Calculated properties

1. CoFeAs (space group P4/nmm, No. 129): PBEsol+DMFT largest lasting moment of a d shell in the paramagnet 1.824 μB, largest instantaneous moment of a d shell 2.331 μB, mass enhancement of the quasiparticles 3.909
2. D022 VPt3, uniaxial [001] strain of -3%: PBEsol+DMFT largest lasting moment of a d shell in the paramagnet 0.626 μB, largest instantaneous moment of a d shell 1.961 μB, mass enhancement of the quasiparticles 1.354
3. La2Pd2Au3 (space group C2/m, No. 12), biaxially strained by +1.5% in the (010) plane: PBEsol+DMFT largest lasting moment of a d shell in the paramagnet 0.000 μB, largest instantaneous moment of a d shell 0.688 μB, mass enhancement of the quasiparticles 1.005
4. TiVIr6 (space group P-6m2, No. 187), at 20 GPa: PBEsol+DMFT largest lasting moment of a d shell in the paramagnet 0.093 μB, largest instantaneous moment of a d shell 1.811 μB, mass enhancement of the quasiparticles 1.038
5. Ta3Ir4Co (space group P4/mmm, No. 123), lattice fixed to that of Ta3Ir4Al: PBEsol+DMFT largest lasting moment of a d shell in the paramagnet 1.447 μB, largest instantaneous moment of a d shell 1.874 μB, mass enhancement of the quasiparticles 2.158
6. MgFe2B2 (space group I4/mmm): PBEsol+DMFT (remark: not the ground state) largest lasting moment of a d shell in the paramagnet 0.714 μB, largest instantaneous moment of a d shell 1.831 μB, mass enhancement of the quasiparticles 1.907
7. Cs2CaMn2Te4 (space group C2/m, No. 12), biaxially strained by +0.8% in the (010) plane: PBEsol+DMFT largest lasting moment of a d shell in the paramagnet 4.795 μB, largest instantaneous moment of a d shell 4.817 μB
8. LaCoSn6 (space group P4/mmm, No. 123), at 1 GPa: PBEsol+DMFT largest lasting moment of a d shell in the paramagnet 0.290 μB, largest instantaneous moment of a d shell 1.366 μB, mass enhancement of the quasiparticles 1.155
9. SrNiGa3 (space group I4mm, No. 107): PBEsol+DMFT largest lasting moment of a d shell in the paramagnet 0.058 μB, largest instantaneous moment of a d shell 0.965 μB, mass enhancement of the quasiparticles 1.104
10. Mo2VSe2Te4 (space group P3m1), -1% biaxial strain in the (0001) plane: PBEsol+DMFT largest lasting moment of a d shell in the paramagnet 0.703 μB, largest instantaneous moment of a d shell 1.905 μB, mass enhancement of the quasiparticles 1.617
11. NiCuCl6 (space group R-3): PBEsol+DMFT largest lasting moment of a d shell in the paramagnet 0.105 μB, largest instantaneous moment of a d shell 1.256 μB, mass enhancement of the quasiparticles 1.035
12. Co2Al3 (space group P-3m1, No. 164): PBEsol+DMFT largest lasting moment of a d shell in the paramagnet 0.169 μB, largest instantaneous moment of a d shell 1.332 μB, mass enhancement of the quasiparticles 1.335